DFT results

compound  symmetry  system  functional  remark  result
CuTaO3  R-3c  temperature: 300  r2SCAN+U  -  largest principal value of the r2SCAN+U BTE lattice thermal conductivity tensor at room temperature 6.69 W/m-K; average κL at room temperature without isotope scattering (r2SCAN+U, phonon BTE) 5.95 W/m-K; four-phonon contribution to the total scattering rate of heat-carrying phonons at room temperature (BTE, r2SCAN+U) 18.0 %; MFP above which phonons contribute half of κL at room temperature from the Boltzmann transport equation with r²SCAN+U 10.5 nm; κph,a (300 K, r2SCAN+U BTE) 5.54 W/m-K; lattice thermal conductivity along the b axis at room temperature (BTE, r2SCAN+U) 5.54 W/m-K
Li6Mg7Ni12Ta2O27  P-3m1, trigonal  temperature: 300  r2SCAN+U  without scattering by spins  largest principal value of the r2SCAN+U BTE lattice thermal conductivity tensor at room temperature 8.41 W/m-K; average κL at room temperature without isotope scattering (r2SCAN+U, phonon BTE) 7.12 W/m-K; κph,a (300 K, r2SCAN+U BTE) 6.29 W/m-K; lattice thermal conductivity along the b axis at room temperature (BTE, r2SCAN+U) 6.29 W/m-K; κph ∥ c (300 K, BTE, r2SCAN with Hubbard U) 8.41 W/m-K